Computed values

According to r²SCAN, La2AlGe3 (Pmm2) has an electric field gradient (EFG) Vzz at aluminum nuclei of 0.43 ×10²¹ V/m², an Al quadrupolar asymmetry parameter ηQ of 0.79, a magnitude of the Al quadrupole coupling constant of 1.51 MHz and a highest-frequency Al NQR line of 0.413 MHz.
At the r²SCAN level, AgPt2Sr2 (Immm) shows an unscreened Drude plasma energy of 4.20 eV, a smallest principal Drude plasma energy ħω_p of 3.33 eV, a lowest plasmon energy of 7.21 eV, an αs (opaque sample) of 52 %, a luminous transmittance T_lum for a 10 nm thin film of 36 % and a width of the hyperbolic region of 0.00 eV.
At the r²SCAN level, AlInN2 (Pna21) shows an electron effective mass mn* (density of states) of 0.22 m₀, a NC (300 K) of 2.6e+18 cm⁻³, a gap to the next-higher conduction band of 2.51 eV, an effective mass of a hole (m*h) of 2.1 m₀, a hole density-of-states effective mass of 3.0 m₀ and a NV (300 K) of 1.3e+20 cm⁻³.
At the r²SCAN+U level, Fe2K3O4 (Fdd2) shows a formation enthalpy of -1.63 eV per atom.